DFT results

Q: What does HSE06, on the structure from r2SCAN give for low-pressure Mg$_{3}$BN$_{3}$?
A: The electronic permittivity in HSE06 is 3.71.

Q: What does HSE06, on the structure from HSEsol give for trigonal Sc$_{2}$CuAgS$_{4}$ [P3m1]?
A: The electronic permittivity in HSE06 is 7.09.

Task: estimate the HSE06, on the structure from r2SCAN+rVV10 result for sulvanite NbCu$_{3}$S$_{4}$ [P$\bar{4}$3m].
Answer: electronic permittivity in HSE06 5.64

Task: estimate the HSE06, on the structure from r2SCANh result for tetragonal ScBN$_{2}$ [I$\bar{4}$2d].
Answer: electronic permittivity in HSE06 6.87

Task: estimate the HSE06, on the structure from r2SCAN+rVV10 result for rhombohedral YTlS$_{2}$ [R$\bar{3}$m].
Answer: electronic permittivity in HSE06 6.35

When KN3 (I4/mcm) is measured, the electronic permittivity is 2.3.
Task: estimate the HSE06, on the structure from r2SCAN result for KN3 [R-3m].
Answer: electronic permittivity in HSE06 2.13